Co₅Ge (space group Amm2) | DFT (r2SCAN) | lattice constant a 4.111 Å | lattice constant b 7.507 Å | lattice constant c 4.332 Å | density 9.124 g/cm³ | mean distance to the nearest neighbour 2.497 Å | mean distance from Ge to its 12 nearest neighbours 2.505 Å
Mn2OsSi (space group Pmmm), +1.2% biaxial strain in the (100) plane | DFT (PBEsol) (remark: doubtful) | density of states within about 0.2 eV of the Fermi level 0.528 states/eV per atom | mean Fermi velocity 2.656 10⁵ m/s | spin polarisation near the Fermi level 81.84 % | largest spin moment on one atom 2.708 μB | energy relative to the unstrained cell 4.121 meV/atom | mean in-plane stress, positive in tension 4.819 GPa
ordered BaHf₀.₅Zr₀.₅P₂ (space group P2/m) | MACE-MPA-0 (machine-learned potential) (remark: without LO-TO splitting) | highest zone-center phonon frequency 302 cm-1
Li5NBr2 (space group Immm), at 8 GPa | DFT (r2SCAN) (remark: without LO-TO splitting) | highest zone-center phonon frequency 789 cm-1